Simulation summary

r2SCAN gives Rb2InGaH4 (Pmma) a total magnetic moment per atom of 0.00 μ_B/atom. PBE predicts that Cs2Be3S4 (Ibam) has a volume of 22.0 Å³ per atom. r2SCAN gives Na3Cr2H9 (R3m) a ΔE$_{f}$ of -0.15 eV per atom. r²SCAN+U predicts that CdMnV$_{2}$O$_{6}$ (#38) has a ΔE$_{f}$ of -2.17 eV per atom. r2SCAN predicts that CdNiCrO$_{4}$ (#74) has a mass density of 6.09 g/cc, a formation energy with respect to competing phases of 24 meV per atom, a cohesive energy (E$_{coh}$) of 4.57 eV per atom and a DOS at the Fermi level of 0.41 per eV per atom. r²SCAN+rVV10 gives libethenite-type zinc hydroxide phosphate a total magnetic moment per atom of 0.00 μ_B/atom. DD-r²SCANH with spin-orbit coupling gives orthorhombic CsAgCl$_{2}$ a minimum direct energy gap less the fundamental gap with the dielectric-dependent hybrid DD-r²SCANH of 0.44 eV. r2SCAN predicts that CaAu (#221) (treated as non-magnetic) has a ΔE$_{f}$ of -0.81 eV per atom.